Compound	Symmetry	System	Theory	Remark	Result
Pb3ZrTi2O9 (lead zirconium titanium oxide)	Cmmm, No. 65	under 4.5 GPa	DFT (r2SCAN)	-	cell parameter a 5.631 Å; cell length b 16.88 Å; c 4.006 Å; ρ_calc 8.310 g/cm^3; ⟨d_NN⟩ 2.086 Å; smallest first-neighbour distance of lead 2.538 Å
HfVSe4	P-3m1	-	PBE+D3(BJ)	-	cell parameter a 3.557 Å; c 23.57 Å; ρ_calc 7.013 g/cm^3; ⟨d_NN⟩ 2.580 Å; smallest first-neighbour distance of hafnium 2.637 Å; longest center-to-vertex distance in the Hf coordination polyhedron 2.638 Å
KRbAu2O4	Amm2	-2% biaxial strain in the (001) plane	DFT (PBEsol)	doubtful	cell parameter a 5.948 Å; cell length b 4.419 Å; ⟨d_NN⟩ 2.195 Å
Pd-Ni compound PdNi	P-3m1, No. 164	-2% (0001) biaxial strain	DFT (PBEsol)	-	cell parameter a 2.593 Å; c 8.570 Å; ρ_calc 10.99 g/cm^3; ⟨d_NN⟩ 2.503 Å; smallest first-neighbour distance of nickel 2.414 Å; longest center-to-vertex distance in the Ni coordination polyhedron 2.613 Å
InGa5Al2Se8	P3m1	-1.5% biaxial strain in the (0001) plane	PBE+D3(BJ)	-	cell parameter a 3.738 Å; c 32.54 Å; ρ_calc 4.847 g/cm^3; ⟨d_NN⟩ 2.481 Å; smallest first-neighbour distance of gallium 2.450 Å; longest center-to-vertex distance in the Ga coordination polyhedron 2.609 Å
Na3HfF8 (sodium hafnium fluoride)	Cmcm, No. 63	-4.5% (010) biaxial strain	DFT (PBE)	-	cell parameter a 7.186 Å; cell length b 14.64 Å; c 6.791 Å; ρ_calc 3.714 g/cm^3; ⟨d_NN⟩ 2.065 Å; longest center-to-vertex distance in the Hf coordination polyhedron 2.017 Å
ZrMoN2 (zirconium molybdenum nitride)	P-6m2, No. 187	+1% (0001) biaxial strain	DFT (PBEsol)	-	cell parameter a 3.660 Å; c 4.398 Å; ρ_calc 7.005 g/cm^3; ⟨d_NN⟩ 2.113 Å; smallest first-neighbour distance of nitrogen 2.113 Å; longest center-to-vertex distance in the N coordination polyhedron 2.199 Å
Pt2 Sb2 Sn1 Te6	R3m, No. 160	-3% (0001) biaxial strain	rev-vdW-DF2	-	cell parameter a 4.038 Å; c 63.33 Å; ρ_calc 8.455 g/cm^3; ⟨d_NN⟩ 2.900 Å; smallest first-neighbour distance of tellurium 2.671 Å; longest center-to-vertex distance in the Te coordination polyhedron 3.328 Å
F1 Fe1 O3 Zn2	R-3c, No. 167	-	PBE+U	-	cell parameter a 5.614 Å; c 29.90 Å
SnTiO4	Pmn21	-	DFT (PBE)	-	cell parameter a 3.104 Å; cell length b 9.502 Å; c 4.738 Å; ρ_calc 5.480 g/cm^3; ⟨d_NN⟩ 2.008 Å
Ga2 S2 Te1	I41md, No. 109	+3.6% (001) biaxial strain	DFT (PBEsol)	-	cell parameter a 7.311 Å; c 9.897 Å; ρ_calc 4.159 g/cm^3; ⟨d_NN⟩ 2.354 Å; smallest first-neighbour distance of gallium 2.296 Å; longest center-to-vertex distance in the Ga coordination polyhedron 2.588 Å
NbV2WSi8 (niobium vanadium tungsten silicide)	Pmmm, No. 47	-	DFT (PBE)	-	cell parameter a 3.196 Å; cell length b 6.414 Å; c 7.930 Å; ρ_calc 6.162 g/cm^3; ⟨d_NN⟩ 2.573 Å; smallest first-neighbour distance of silicon 2.508 Å